Computed values

## tetragonal Tl4Ge3Br12 [I4/mmm, no. 139]
HSEsol results
calculated E_gap: 0.00 eV

## orthorhombic TmNi2Sn [Pnma, no. 62]
r2SCAN results
remark: 4f levels left out
calculated E_gap: 0.00 eV